Crystal & System & Method & Remark & Core-level N 1s binding-energy shift (relative to N bonded to 2 H and C in gaseous tBuNH2) [eV] \\
\hline
OH-terminated amorphous SiO2 (4.1 OH nm⁻²) & N atom (in C4H12N, which has no bond to the surface; bonded to 3 H and C; donating 2 H bonds to O) of reacted tBuNH2 (turned into C4H12N (with H from the slab, with no bond to the surface)), at a coverage of 0.69/nm² & HSE06 ΔSCF on r²SCAN+rVV10 geometries & not checked against measurements; one small patch, and a learned potential made the glass; the surface is metastable, as it has a lower form; other products may be lower & 2.82 \\